Simulation summary

compound, space group, functional, result
MgZnSeS, P3m1, Boltzmann equation in r2SCAN+rVV10, "share of the lattice thermal conductivity that is tunnelling between modes at 300 K by the Boltzmann equation in r2SCAN 0.44 %; ratio of the best direction's lattice thermal conductivity to the worst's at 300 K by the Boltzmann equation in r2SCAN 1.39; lattice thermal conductivity in its worst direction at 300 K by the Boltzmann equation in r2SCAN 13.65 W/(m K); mean width of the phonons, as a share of their frequency, at 300 K by the Boltzmann equation in r2SCAN 1.02 %; mean lattice thermal conductivity at 300 K by the Boltzmann equation in r2SCAN 17.15 W/(m K)"
Na2Sb4O11, R-3c, DFT-HSE06, calculated least direct gap 2.94 eV; density 5.91 g/cm³; energy above competing phases 27 meV/atom
magnesium niobium nitride Mg2NbN3, C2/c, DFT-r2SCAN, volume 10.4 Å³/atom
yttrium molybdenum nitride YMoN2, Pnma, DFT-r2SCAN, volume 12.0 Å³/atom